DFT results

Q: What does HSE give for three-coordinated Si defect (2 × N, 1 × O neighbors) near the interface of Si(001) with Si4O5N2 (1.9 Å into the amorphous Si4O5N2 from interface 1, total charge +1, reaction: Si-H → bare Si + H on a nearby anion) (remark: one path at one site in one model; not checked against measurements)?
A: The final-state energy relative to the neutral passivated site and a hole at the Si valence-band maximum is 2.55 eV.